First-principles data

[r2SCAN on r2SCAN+rVV10 geometries] bare Ru(0001), surface Ru atom (bonded to 9 Ru, and to C of the adsorbate; level with the adsorbate-free surface's top heavy atom; one of 2 alike) beside intact adsorbed hexafluorobutadiene, coverage 0.99 per nm²: Ru Bader charge (ground state) = 0.10 e, Ru Bader charge (core-hole state, incl. hole charge) = -0.21 e